Relaxed structures from a DFT study of a free-standing 1.85 nm thick (111) film of TiAl (P4/mmm); indices of the four-atom cell, 8 atomic layers

They can include metastable forms, forms that only their symmetry keeps from distorting, and reference structures, such as a clean host or a free molecule. Many lattices were held, and may come from another functional.

A film (8 Al and 8 Ti atoms), relaxed in PBEsol:
16
Lattice="2.8119 0 0 0 4.9412 0 0 0 31.2" pbc="T T F"
Al 0 0.339 7.519
Ti 1.406 2.797 7.655
Al 0 1.886 9.858
Ti 1.406 4.358 9.874
Ti 1.406 1.009 12.151
Al 0 3.478 12.163
Al 0 0.132 14.447
Ti 1.406 2.592 14.46
Ti 1.406 4.23 16.74
Al 0 1.75 16.753
Ti 1.406 0.873 19.049
Al 0 3.345 19.037
Ti 1.406 2.465 21.326
Al 0 4.937 21.342
Ti 1.406 4.026 23.545
Al 0 1.543 23.681

A film (8 Al and 8 Ti atoms), relaxed in r2SCAN:
16
Lattice="2.8119 0 0 0 4.9412 0 0 0 31.2" pbc="T T F"
Al 0 0.338 7.466
Ti 1.406 2.794 7.574
Al 0 1.895 9.81
Ti 1.406 4.365 9.833
Ti 1.406 1.025 12.123
Al 0 3.492 12.138
Al 0 0.14 14.439
Ti 1.406 2.602 14.45
Al 0 1.742 16.761
Ti 1.406 4.221 16.75
Ti 1.406 0.856 19.077
Al 0 3.331 19.062
Ti 1.406 2.458 21.367
Al 0 4.928 21.39
Ti 1.406 4.028 23.626
Al 0 1.544 23.734

A film (8 Al and 8 Ti atoms, net moment 2.5 μB), relaxed in r2SCAN:
16
Lattice="2.8119 0 0 0 4.9412 0 0 0 31.2" pbc="T T F"
Al 0 0.417 7.437
Ti 1.406 2.866 7.594
Al 0 1.916 9.81
Ti 1.406 4.375 9.831
Ti 1.406 1.039 12.129
Al 0 3.507 12.138
Al 0 0.137 14.447
Ti 1.406 2.604 14.451
Ti 1.406 4.219 16.749
Al 0 1.745 16.753
Ti 1.406 0.843 19.071
Al 0 3.315 19.062
Ti 1.406 2.448 21.369
Al 0 4.907 21.39
Ti 1.406 3.957 23.606
Al 0 1.465 23.763
